According to r2SCAN, cubic As1 B1 (F-43m, #216) ((111)[11-2] shear superimposed on a constant hydrostatic tensile stress of 2 GPa, other stress components relaxed, stress and strain relative to the hydrostatic state) has a volumetric strain at a shear strain of 42% of -1.5 % and a volumetric strain at a shear strain of 45.5% of -1.5 %.
According to r2SCAN-D4/SMD//B3LYP-D4, the Si(NHSiH3)(OH)2-NHSiH3 + NH4⁺/HF2⁻ reaction in water (Si–N cleavage, silicon nitride cluster model) (with 3 extra water molecules treated explicitly, 1 mol L⁻¹ preassembled etchant, via an associative pathway) (remark: this method missed its lab check) has a free energy of the product complex with respect to the isolated reactants at 25 °C of -29.4 kJ/mol.
At the r2SCAN+rVV10 level, initially clean monoclinic WO3(001) with 5.5 O per nm² each replaced by 2 Cl (1.08 nm² surface cell) (remark: a rebuilt layer, which a real surface needn't reach) shows a total number of ruptured back bonds in the cell of 3.
At the r2SCAN level, a Ga atom (bonded to 4 O; 3.63 Å from the defect) at an O vacancy holding one H (charge +1; as H on metal; the missing O was bonded to 2 Ga; nearest metals Ga at 1.8 Å, Ga at 2.0 Å, Ga at 2.7 Å, In at 3.3 Å and In at 3.6 Å) in amorphous indium-gallium oxide (1:2 In:Ga) (remark: such values missed their lab check; a learned potential made the glass) shows a ⁷¹Ga C_Q of 20.4 MHz and an EFG asymmetry parameter η of 0.47.